Simulation summary

ScHfSbO6 in P312 / DFT (PBEsol) / m_e* 0.82 m_e
MgHg2Zn2Te5 in R3m / DFT (r2SCAN) (remark: without LO-TO splitting) / ω_max(Γ) 273 cm⁻¹
RbScTe2 in R-3m, -1% [1-100] uniaxial strain / DD-RSH-CAM+SOC / calculated E_gap 1.62 eV
silicon tetrabromide in I-42m, at a pressure of 4 GPa / rVV10 / lowest zone-center optical phonon frequency (negative if imaginary) 74.56 cm⁻¹
Ba2NF in R-3m, at 2 GPa / DFT (PBEsol) (remark: doubtful) / mean high-frequency relative permittivity 5.474 / directionally averaged long-wavelength refractive index 2.340
titanium monosulfide in P-6m2, +2.25% shear deformation between [1-100] and [0001] / hybrid DFT (HSE06) (remark: without LO-TO splitting) / ω_max(Γ) 403 cm⁻¹
BaSrPd2Ag in C2 / DFT (PBEsol) / calculated E_gap 0.00 eV
LiO2Cl in C2/c / DFT-LDA (remark: doubtful: it includes the strain energy of another functional's geometry) / E_f -1.01 eV atom⁻¹
Ag4Zn2InGa in Cmmm / DFT (r2SCAN) / average DOS within approximately ±0.4 eV of the Fermi level 0.277 states/eV per atom / maximum phonon frequency at Γ (simulation cell) 170.8 cm⁻¹ / excess enthalpy over a mechanical mixture of I4/mmm Ag2ZnIn and I4/mmm Ag2ZnGa 6.251 meV per atom
Pb5S2Se2Te in R3m / DFT (r2SCAN) / E_f -0.64 eV atom⁻¹
CuIrS2 in P21/m / hybrid DFT (HSE06) (remark: doubtful) / E_f -0.50 eV atom⁻¹
TiMoWAl in P4mm / DFT-LDA / average DOS within approximately ±0.2 eV of the Fermi level 0.600 states/eV per atom / ⟨v_F⟩ 2.815 10⁵ m/s
LaO2 in I4/mmm, with the lattice vectors of LaN2 / DFT (r2SCAN) / average DOS within approximately ±0.2 eV of the Fermi level 0.250 states/eV per atom / ⟨v_F⟩ 8.070 10⁵ m/s / Drude plasma energy ħω_p averaged over directions 5.510 eV / intraband plasma energy for polarisation parallel to the basal plane 0.735 eV / ω_p ∥ c 9.487 eV / (ρλ)_avg over directions 13.45 10⁻¹⁶ Ω m²
O1-nickel dioxide in P-3m1, +2.4% shear deformation between [1-100] and [0001] / DFT-LDA (remark: doubtful: it relaxed to a cell whose proportions differ from the given one's by over 8%) / E_strain 0.221 meV per atom / tangential stress 0.273 GPa
KMgN3O6 in R3 / DFT (r2SCAN) / E_f -0.94 eV atom⁻¹
W2Cu in P-3m1 / DFT (PBEsol) / elastic modulus C13 161.0 GPa / elastic modulus C33 514.6 GPa / elastic modulus C44 65.79 GPa / Drude plasma energy ħω_p averaged over directions 5.307 eV / intraband plasma energy for polarisation parallel to the basal plane 4.846 eV / ω_p ∥ c 6.127 eV
K2TeBr3Cl3 in Cm / PBEsol+D3(BJ) / E_f -1.61 eV atom⁻¹
mercuric fluoride in Pnma, +3% [100] uniaxial strain / hybrid DFT (HSE06) / calculated E_gap 2.62 eV
Sr2TeBrCl in P3m1 / DFT-LDA (remark: doubtful: it includes the strain energy of another functional's geometry) / excess enthalpy over a mechanical mixture of P-3m1 Sr2TeBr2 and P-3m1 Sr2TeCl2 6.775 meV per atom
cobalt monogermanide in Pnma, with the lattice vectors of CoSi / DFT (PBEsol) / net magnetization 0.07 μB/atom
Sc3Ti3Ru2Al4 in I4/mmm, +2.25% shear deformation between [100] and [001] / DFT (r2SCAN) / average DOS within approximately ±0.4 eV of the Fermi level 0.725 states/eV per atom / E_strain 2.172 meV per atom / tangential stress 1.872 GPa
L12 TiAl3 in Pm-3m / DFT (r2SCAN) / lowest zone-center optical phonon frequency (negative if imaginary) 271.4 cm⁻¹ / total EPC strength λ 0.328 / electron mean free path (EMFP) at 300 K 9.355 nm
ZrFe3Co2 in Imm2 / DFT (PBEsol) / average DOS within approximately ±0.4 eV of the Fermi level 1.091 states/eV per atom / spin polarization near E_F -43.98 % / Voigt–Reuss–Hill shear modulus 81.38 GPa / E_Hill 212.7 GPa / maximum phonon frequency at Γ (simulation cell) 389.8 cm⁻¹ / maximum local spin moment 2.815 μB
HfZrSnSe6 in R3 / HSE06+D3(BJ) / excess enthalpy over a mechanical mixture of R-3 HfSn2Se6 and R-3 HfZr2Se6 27.34 meV per atom
sodium bismuth fluoride in I4_1/amd / HSE12s (remark: doubtful) / directional harmonic mean hole mass ⟨1/m_h*⟩⁻¹ 3.295 m_e
CaMgSb in I4/mmm / DFT (PBEsol) / bulk modulus 46 GPa
Li2BiSbS4 in P2/m / DFT (PBEsol) / volume per atom 20.3 A^3/atom
CsLi2F3 in I4/mmm / DFT (PBEsol) / mean high-frequency relative permittivity 2.430 / directionally averaged long-wavelength refractive index 1.559 / birefringence n_∥ − n_⊥ relative to the optic axis -0.001
BaCaPtGa in R3m / DFT (PBEsol) / basal-plane ρλ 15.80 10⁻¹⁶ Ω m² / (ρλ)_c 29.70 10⁻¹⁶ Ω m² / Hill-averaged Poisson ratio 0.316 / longitudinal sound velocity v_l (polycrystalline) 2.480 km/s / polycrystalline transverse sound velocity 1.285 km/s / θ_D from the mean sound velocity 135.1 K
IrSn in Pnma, with the lattice vectors of IrGe / HISS / calculated E_gap 0.00 eV
Ti3Pt3SnSi2 in Imm2 / DFT (r2SCAN) / lowest zone-center optical phonon frequency (negative if imaginary) 101.3 cm⁻¹ / average κ_L at 300 K 17.00 W m-1 K-1 / directionally averaged lattice thermal conductivity at 300 K without isotope scattering 17.35 W m-1 K-1
MgYCuZn in F-43m, with the lattice vectors of MgScCuZn / HISS (remark: without LO-TO splitting) / ω_max(Γ) 271 cm⁻¹